First-principles data

Compound & Space group & Functional & Result \\
\hline
Hf4ON & P21/c & DFT (r2SCAN) & nearest-neighbour bond length d(Hf–N) 2.21 Å; nearest-neighbour bond length d(Hf–O) 2.25 Å \\
MgP4Si2Sr & I-4, tetragonal & DFT (r2SCAN) & electron DOS effective mass 1.3 m_0; 300 K effective density of conduction-band states NC 3.6e+19 cm⁻³; energy separation between the two lowest conduction bands 0.55 eV; hole effective mass mp* 0.82 m_0; effective hole mass for density of states calculations 0.96 m_0; effective density of states at the valence band edge at 300 K 2.4e+19 cm⁻³ \\